Computed values

Q: What does r2SCAN give for Pt2FeGa in P4/mmm?
A: The net moment is 0.00 μB/atom.

Q: What does r2SCAN give for YPt5 in P6/mmm?
A: The states at the Fermi level is 0.66 per eV per atom.

Task: estimate the r2SCAN result for Hf3Zr3MnSb2 in P-62m.
Answer: mean Bader charge (Hf) 0.81 e, mean Bader charge (Zr) 1.09 e, mean Bader charge (Mn) -2.03 e and mean Bader charge (Sb) -1.85 e

Q: What does r2SCAN shifted to the HSE06 gap give for Rb4PdSi2O7 in P-1?
A: The refractive index at long wavelengths is 1.64, the electronic permittivity is 2.68, the refractive index at 589 nm is 1.66, the birefringence at long wavelengths is 0.132, the birefringence at 589 nm is 0.152 and the Abbe number is 38.

Q: What does r2SCAN give for TaNi8Rh6 in P-1?
A: The electrons per atom (filled shells, Ta 5d) is 3.9, the band centre from the Fermi level (filled shells, Ta 5d) is -3.58 eV, the electrons per atom (filled shells, Ni 3d) is 8.7, the band centre from the Fermi level (filled shells, Ni 3d) is -2.14 eV, the electrons per atom (filled shells, Rh 4d) is 8.3 and the band centre from the Fermi level (filled shells, Rh 4d) is -3.08 eV.

Task: estimate the r2SCAN result for Pb3Ti2O7 in I4/mmm.
Answer: mean Bader charge (Pb) 1.41 e, mean Bader charge (Ti) 2.33 e and mean Bader charge (O) -1.27 e

Q: What does r2SCAN+rVV10 give for Ca3BN2I3 in R32?
A: The elastic constant (C11) is 50.2 GPa, the elastic constant (C12) is 15.4 GPa, the elastic constant (C13) is 15.3 GPa, the elastic constant (C33) is 42.1 GPa, the elastic constant (C44) is 12.8 GPa and the elastic constant (C14) is -4.1 GPa.

Task: estimate the r2SCAN shifted to the HSE06 gap result for BaSrCeZrO6 in P-1.
Answer: refractive index at long wavelengths 2.01, electronic permittivity 4.05, refractive index at 589 nm 2.06, birefringence at long wavelengths 0.019, birefringence at 589 nm 0.020 and Abbe number 30

Q: What does r2SCAN give for CaIrPtAl2 in P4/nmm?
A: The resistivity times mean free path along worst axis is 29.8 ×10⁻¹⁶ Ω m².

Task: estimate the r2SCAN+rVV10 result for La6Te3SeS2 in C2/m.
Answer: energy of formation -2.12 eV/atom

Q: What does r2SCAN give for Sr2HfO4 in P4_2/ncm?
A: The mean electron mass is 0.57 m_e.

Task: estimate the r2SCAN result for Sr2Ag4ZnGa3 in P-4m2.
Answer: plasma frequency 5.15 eV, rms Fermi velocity 6.57 ×10⁵ m/s, resistivity times mean free path 13.0 ×10⁻¹⁶ Ω m², lowest plasma frequency 4.38 eV, highest plasma frequency 5.49 eV and resistivity times mean free path along best axis 11.1 ×10⁻¹⁶ Ω m²

Q: What does r2SCAN give for CeVOSe2 in C2/m?
A: The electrons per atom (filled shells, O 2p) is 4.7, the band centre from the Fermi level (filled shells, O 2p) is -4.61 eV, the electrons per atom (filled shells, Se 4p) is 4.6 and the band centre from the Fermi level (filled shells, Se 4p) is -3.11 eV.

Q: What does r2SCAN+SOC give for NaHAt in P-1?
A: The valence spin splitting is 0.00 meV, the valence spin splitting coefficient α is 0.00 eV Å, the conduction spin splitting is 0.00 meV and the conduction spin splitting coefficient α is 0.00 eV Å.

Task: estimate the r2SCAN result for Sc2InGe2 in P4/mbm.
Answer: field gradient Vzz (Sc) 2.31 ×10²¹ V/m², field gradient's asymmetry (Sc) 0.06, quadrupole coupling size (Sc) 12.3 MHz, highest NQR line (Sc) 2.63 MHz, field gradient Vzz (In) -5.11 ×10²¹ V/m² and field gradient's asymmetry (In) 0.00

Task: estimate the r2SCAN result for the Mössbauer hyperfine parameters of 119Sn in Ni14CuSn in Amm2.
Answer: isomer shift against CaSnO3 or SnO2 (Sn) 1.37 mm/s, quadrupole splitting (Sn) 0.37 mm/s, field gradient Vzz (Sn) -4.48 ×10²¹ V/m² and field gradient's asymmetry (Sn) 0.01